Calculations on Mo(CO)6 adsorbed on a full inhibitor layer of 1,2,4-triazole (bound by triazole + OH* → C2H2N3* + H2O; 3.4 per nm²) on OH-terminated amorphous SiO₂ (4.1 OH nm⁻²) (10 Pa gas pressure, 1.45 nm² cell) with transition-state theory on optB88-vdW//r²SCAN+rVV10 (remark: not checked against measurements; one patch of a glass that a learned potential made; the slab has a lower form; with estimated vibrations) yield a log10 of the fractional coverage of physisorbed or chemisorbed intact molecules in equilibrium with the gas at 250 °C, not counting reactions of -6.2.
Calculations on an O atom (neighbours Zn at 1.89 Å (which has 4 O), Zn at 1.94 Å (3 O), In at 2.05 Å (4 O), Zn at 2.33 Å (5 O); 3.89 Å from the defect) at an O vacancy holding one H (charge -1; as H on metal; the missing O was bonded to 1 In and 3 Zn; nearest metals In at 1.4 Å, Zn at 2.2 Å, Zn at 2.4 Å, Zn at 3.0 Å and In at 3.2 Å) in InGaZnO₄ with an amorphous structure with LAK on r²SCAN geometries (remark: such values missed their lab check; a learned potential made the glass; metals trap two of the electrons, and in HSE06 such forms are almost never as stable as charge +1; includes a lasting rearrangement of the glass) yield a C_Q(¹⁷O) of 3.81 MHz and a quadrupolar asymmetry of 0.77.